DFT results

| formula | case | theory | shortest intracluster Re–Re distance [Å] | shortest distance to a surface N atom [Å] | net Bader charge of the cluster [e] | Hirshfeld-partitioned net spin moment on the supported cluster [Bohr magnetons] | adhesion energy from a single-point free-cluster reference at the supported geometry (positive if bound) [eV] |
|---|---|---|---|---|---|---|---|
| Re_2 adsorbed on pristine β-Mo₂N(001) | lowest flat-lying form | GGA-PBEsol | 2.43 | 1.94 | -0.33 | 0.7 | 9.50 |